Calculations on NbSeBr (space group R3m) with r²SCAN+D4 yield a minimum energy spacing between the highest and second-highest valence bands near the band edge of 0.09 eV, a hole effective mass in the lightest direction of 5.09 m_0, a hole effective mass in the heaviest direction of 14.54 m_0, a splitting between the top two valence bands at the VBM of 0.33 eV, a splitting between the spin-up and spin-down conduction band minima of 0.17 eV and an abs(E_v↑ − E_v↓) of 0.25 eV.